DFT results

r²SCAN gives the triclinic RuBi6O12(1-10) surface in P-1 a surface energy σ of 0.29 J m⁻².

r2SCAN+rVV10 gives NiRuTe4 in P21/c a volume per atom of 22.4 Å^3/atom.